Formula & Space group & Case & Functional & Remark & Mean outward shift of the defect site's first shell of neighbours [Å] & Largest shift of a host atom [Å] \\
\hline
MgMnF$_4$ & Cmmm & neutral V$_{\mathrm{F}}$ (next to 1 Mg and 2 Mn), 24-atom simulation cell & PBE & - & -0.093 & 0.169 \\
hexagonal perovskite RbNiCl$_3$ & - & neutral V$_{\mathrm{Ni}}$, 30-atom simulation cell & r2SCAN & - & 0.167 & 0.235 \\
SrCuP & P6$_3$/mmc & neutral V$_{\mathrm{P}}$, 24-atom simulation cell & PBEsol & - & 0.254 & 0.254 \\
RuNiAl$_2$ & P4/mmm & neutral V$_{\mathrm{Ni}}$, 32-atom simulation cell & PBE & - & 0.002 & 0.048 \\
BiSb$_5$Te$_9$ & P1 & neutral V$_{\mathrm{Te}}$ (site 4 of 9), 30-atom simulation cell & r²SCAN+D3(BJ) & - & -0.165 & 0.517 \\
TaW$_3$S$_8$ & Pmm2 & neutral V$_{\mathrm{S}}$ (site 4 of 4), 24-atom simulation cell & r²SCAN+D3(BJ) & - & -0.097 & 0.117 \\
In$_3$AlN$_4$ & P3m1 & neutral In$_{\mathrm{Al}}$, 32-atom simulation cell & PBEsol & - & 0.174 & 0.193 \\
In$_2$GaN$_3$ & C2/m & neutral V$_{\mathrm{In}}$, +2.25% biaxial strain in the (10-10) plane (cubic {211}), 24-atom supercell & LDA & doubtful: the cells may differ in a second way, such as a distortion that only some of them made, so their differences needn't come from the stated change & 0.138 & 0.891 \\
CV2 & P-3m1 & neutral V vacancy, under +2.25% of biaxial strain in the (0001) plane, 27-atom cell & PBEsol & - & 0.050 & 0.063 \\
Ga$_3$AlAs$_4$ & I222 & neutral V$_{\mathrm{Al}}$, 32-atom supercell at +0.5% (100) epitaxial strain & PBEsol & - & -0.243 & 0.249 \\
ThRhGa & P31m & neutral Th$_{\mathrm{Rh}}$ (next to 3 Ga and 6 Th), 27-atom simulation cell & r2SCAN & - & 0.137 & 0.186 \\
W$_3$Ge$_2$Si$_4$ & Fmm2 & neutral V$_{\mathrm{W}}$ (next to 2 Ge and 8 Si), 27-atom simulation cell & PBEsol & - & -0.028 & 0.107 \\
NbW$_2$MoS$_8$ & Pmm2 & neutral S$_{\mathrm{W}}$ (site 1 of 2), 24-atom simulation cell & r²SCAN+D3(BJ) & - & 0.073 & 0.166 \\
Ag$_2$InGaSe$_4$ & I-4 & neutral V$_{\mathrm{Se}}$, 32-atom simulation cell & PBEsol & - & 0.139 & 0.877 \\
zinc-blende InSb & F-43m & neutral Sb vacancy, 32-atom cell & PBE & - & -0.094 & 0.708 \\
HgZnSiSe$_4$ & I-4 & neutral V$_{\mathrm{Si}}$, 35-atom simulation cell & PBE & - & -0.517 & 0.890 \\
wurtzite InN & P6$_3$mc & neutral V$_{\mathrm{In}}$, 36-atom simulation cell & r2SCAN & - & 0.227 & 0.290 \\
MgCd$_2$ZnO$_4$ & Amm2 & neutral V$_{\mathrm{Zn}}$, 32-atom simulation cell & PBEsol & - & 0.351 & 0.441 \\
ZrTiS$_4$ & P-3m1 & neutral V$_{\mathrm{Ti}}$, 24-atom simulation cell & PBE+D3(BJ) & - & -0.022 & 0.099 \\
MgZn$_2$O$_3$ & P3m1 & neutral V$_{\mathrm{O}}$ (site 5 of 6), 36-atom simulation cell & PBE & - & -0.072 & 0.306 \\
Ta$_2$NbAl$_9$ & C2/m & neutral V$_{\mathrm{Ta}}$, 36-atom simulation cell & LDA & - & -0.026 & 0.133 \\
MoPt & P-6m2 & neutral Pt-on-Mo antisite, under -1% of biaxial strain in the (0001) plane, 36-atom cell & PBEsol & - & 0.006 & 0.036 \\
Ge7Si & Pmm2 & neutral Ge vacancy (site 4 of 5), under +3% of biaxial strain in the (100) plane ({110} on the underlying cubic axes), 32-atom cell & PBEsol & - & -0.301 & 0.457 \\
CrFeO$_3$ & R32 & neutral V$_{\mathrm{Fe}}$, 40-atom simulation cell & PBEsol & - & 0.098 & 0.247 \\
PtSeTe & P3m1 & neutral V$_{\mathrm{Se}}$, 27-atom simulation cell & PBE & - & 0.055 & 0.096 \\
Hf$_2$Ti$_3$N$_5$ & I4/mmm & neutral V$_{\mathrm{N}}$ (next to 1 Hf and 5 Ti), 50-atom simulation cell & r2SCAN & - & 0.078 & 0.095 \\
ZrTi$_7$N$_4$ & Amm2 & neutral V$_{\mathrm{Ti}}$ (site 3 of 4), 24-atom simulation cell & PBE & - & 0.075 & 0.100 \\
NbWSe$_3$Te & P3m1 & neutral V$_{\mathrm{Se}}$ (site 2 of 3), 24-atom simulation cell & PBE+D3(BJ) & - & 0.167 & 0.201 \\
GeSi5N8 & I-4 & neutral N vacancy (next to 1 Ge and 2 Si), 28-atom cell & PBE & - & -0.085 & 0.346 \\
wurtzite BAs & P63mc & neutral B vacancy, 36-atom cell & PBEsol & - & -0.037 & 0.084 \\
HgZnS$_2$ & P3m1 & neutral V$_{\mathrm{Zn}}$ (site 3 of 3), 36-atom simulation cell & PBE & - & 0.045 & 0.214 \\
Sc$_2$InAl$_2$N$_5$ & Cm & neutral V$_{\mathrm{Al}}$ (6-fold site), 30-atom simulation cell & PBE & - & 0.222 & 0.574 \\